AMSET without the carriers' screening of phonons (r²SCAN's bands fitted to HSE06's, with spin-orbit coupling) predicts that SnGeO4 (space group #65) has a μ_e (AMSET, 600 K) of 50 cm²/Vs, a peak n-type thermoelectric power factor S²σ at 600 K from AMSET of 2.1 μW/(cm K²), a Seebeck coefficient calculated with AMSET at 600 K and an electron concentration of 10¹⁹ cm⁻³ of -180 μV K⁻¹, a maximum n-type thermoelectric figure of merit at 600 K for an assumed κ_L of 0.11, a second-best-axis μ_n at 600 K computed with AMSET of 50 cm²/Vs and an intrinsic electron–polar-phonon scattering rate at 600 K of 133.7 per ps.

r²SCAN+U with the gap of HSE06, with independent particles gives NiTeO3 (space group #62) (gap: HSE06, wavelength: 241, period: 100, width: 30, height: 150) a n_film(241 nm) of 3.04 and a film extinction coefficient at 241 nm of 0.47.

r²SCAN+rVV10 gives ScSbTe3 (space group R3m) a magnetic moment per atom of 0.00 Bohr magnetons per atom.

DFT-r2SCAN gives the (111) surface of ScHf2Sn (space group P4/mmm) a WF of 3.95 eV.

r²SCAN+U predicts that olivine LiFeAsO4 has a mass per unit volume of 4.27 g/cm³ and a formation energy with respect to competing phases of 7 meV atom⁻¹.

r²SCAN with independent particles and HSEsol's gap gives Cu3TaTe3S (space group R3m) (gap: own, wavelength: 589, thickness: 500) a polarization anisotropy of the absorption onset of 0.03 eV, an absorption coefficient at 589 nm of 0.00 per μm, a photovoltaic efficiency limit for an absorber thickness of 500 nm of 7.7 % and an ion-clamped dielectric constant within the independent-particle approximation (IPA) of 8.27.

DFT-r2SCAN predicts that Mg2ZnTe3 (space group #9) has a magnetic moment per atom of 0.00 Bohr magnetons per atom.

DFT-r2SCAN predicts that BiGe4Te5 (space group #166) has a volume of 27.8 Å^3/atom.